Simulation summary

compound, symmetry, case, functional, remark, ω_max(Γ) [cm^-1]
Ta2HfC3, I4/mmm, -, DFT (PBEsol), without LO-TO splitting, 655
L10 AuCu, "P4/mmm, tetragonal", -1% (001) biaxial strain, DFT (PBEsol), without LO-TO splitting, 204